AmO2F2 (R-3m): calculated and measured properties

Density
- calculated, r2SCAN+rVV10: 7.01 g/cm³
- expt.: 6.6 g/cm³ (X-ray diffraction)